crystal, symmetry, case, theory, remark, result
Cu2CdSiSeS3, No. 8, -, r2SCAN, -, one-dimensional rms displacement of Cu atoms at 0 K 0.054 angstrom; one-dimensional rms displacement of Cd atoms at 0 K 0.046 angstrom; one-dimensional rms displacement of Si atoms at 0 K 0.048 angstrom; one-dimensional rms displacement of Se atoms at 0 K 0.042 angstrom; one-dimensional rms displacement of S atoms at 0 K 0.050 angstrom
FeB, No. 63, -, r²SCAN with spin–orbit coupling, -, orbital moment of Fe for c-axis magnetisation 0.027 μ_B; orbital moment of Fe for a-axis magnetisation 0.038 μ_B
La2AgAu, No. 6, -, r2SCAN, -, zz component of the Au electric-field-gradient tensor in its principal axis system 20.2 ×10²¹ V/m²; electric field gradient asymmetry η at the gold nucleus 0.12; magnitude of the Au quadrupole coupling constant 267 MHz; highest NQR transition frequency for Au 134 MHz
C9H7N3OS, P-1, -, r²SCAN+rVV10 shifted to the HSE06 gap, -, Abbe value 7.4
chalcopyrite CdSiAs2, No. 122, substitutional Co impurity at the Cd site (Co_Cd), HSE06, -, (0/-1) CTL above the VBM 1.15 eV; (0/-1) CTL below the CBM 0.27 eV
double perovskite Ca2CrMoO6, -, -, HSE06, -, calculated smallest direct gap 1.35 eV
BaB12H12, No. 159, at a temperature of 300 K, r2SCAN, -, phononic part of the thermal conductivity 1.5 W/mK; κL (isotopically pure) 1.5 W/mK; lattice thermal conductivity κL for 100 nm grains 1.2 W/mK; lattice contribution to the thermal diffusivity 1.1 mm²/s
Ba2Pd4AuIn3, No. 115, -, r2SCAN, -, zz component of the Au electric-field-gradient tensor in its principal axis system 9.10 ×10²¹ V/m²; electric field gradient asymmetry η at the gold nucleus 0.00
RbTlMnBr6, No. 163, -, r²SCAN with spin–orbit coupling, -, magneto-crystalline anisotropy energy density K_MCA -0.14 MJ/m³; magnetic anisotropy energy (MAE) -0.28 meV per magnetic atom
3R-CaGe2, -, -, HSE06 with spin–orbit coupling, -, "intrinsic Seebeck coefficient along the a axis at 300 K -32 μV/K; intrinsic Seebeck coefficient along the a axis at 600 K -56 μV/K; intrinsic Seebeck coefficient along the a axis at 900 K -73 μV/K; thermopower S (undoped, c direction, 300 K) -15 μV/K; thermopower S (undoped, c direction, 600 K) -23 μV/K; thermopower S (undoped, c direction, 900 K) -24 μV/K"
Ge8Te7Se, No. 160, "Te antisite on the Se site (Te_Se), Δμ at the growth limit of lowest defect ΔHf", r²SCAN+rVV10 with HSE06 band edges, "Its formation energy is below zero at every Fermi level, so either the crystal takes up this defect in bulk, or a competing phase that would limit it isn't listed", E_form (EF at midgap) -0.11 eV
In2IrO6, No. 136, -, r2SCAN, -, one-dimensional rms displacement of In atoms at 298 K 0.070 angstrom; one-dimensional rms displacement of Ir atoms at 298 K 0.054 angstrom; one-dimensional rms displacement of O atoms at 298 K 0.083 angstrom